Simulation summary

When ZrTiTe4 (No. 10) (+2.4% biaxial (100) strain at constant perpendicular cell length) is calculated with DFT-LDA, the lowest zone-centre optic mode frequency (negative when imaginary) is 78.93 cm⁻¹.
When SrMg2Zr2O7 (No. 44) is calculated with MACE-MPA-0 (machine-learned potential), the lowest zone-centre optic mode frequency (negative when imaginary) is 89.05 cm⁻¹.
We ran r2SCAN+D3(BJ)-ATM on La2YScO6 (P-6m2) and found that its lowest zone-centre optic mode frequency (negative when imaginary) is 87.58 cm⁻¹, its ε∞ (isotropic average) is 3.539, its orientationally averaged refractive index in the long-wavelength limit is 1.881 and its birefringence Δn (ne − no) is 0.239.
We ran GGA-PBEsol on In5As4Sb (No. 160) (at 0.5 GPa) and found that its lowest zone-centre optic mode frequency (negative when imaginary) is 26.40 cm⁻¹.
When Mg2Cd4S3Se3 (P3m1) (+2% biaxial strain in the (0001) plane) is calculated with r²SCAN, the lowest zone-centre optic mode frequency (negative when imaginary) is 25.77 cm⁻¹, the ε∞ (isotropic average) is 5.198 and the orientationally averaged refractive index in the long-wavelength limit is 2.280.
When CoPd3Ni4 (No. 123) is calculated with MACE-MPA-0 (machine-learned potential), the lowest zone-centre optic mode frequency (negative when imaginary) is 71.87 cm⁻¹.
We ran AM05 on Hg3Se2Te (No. 44) and found that its lowest zone-centre optic mode frequency (negative when imaginary) is 22.87 cm⁻¹.
When InSbGeTe4 (No. 160) (+1% biaxial strain parallel to (0001)) is calculated with rVV10, the lowest zone-centre optic mode frequency (negative when imaginary) is -25.75 cm⁻¹.
We ran MACE-MPA-0 (machine-learned potential) on Ba3OS2 (No. 164) (uniaxial ε_[1-100] = +2.4%, ε⊥ = 0) and found that its lowest zone-centre optic mode frequency (negative when imaginary) is -56.56 cm⁻¹.
We ran r²SCAN on LiHSe (No. 9) and found that its lowest zone-centre optic mode frequency (negative when imaginary) is 80.05 cm⁻¹.
When CsPbCO3F (No. 187) is calculated with PET-OMat-S (machine-learned potential), the lowest zone-centre optic mode frequency (negative when imaginary) is -49.34 cm⁻¹.
We ran GGA-PBEsol on Mo4Ir3Pt (Fmm2) and found that its lowest zone-centre optic mode frequency (negative when imaginary) is 113.2 cm⁻¹, its electron-phonon interaction constant lambda is 0.363 and its electron mean free path λ (300 K) is 8.888 nm.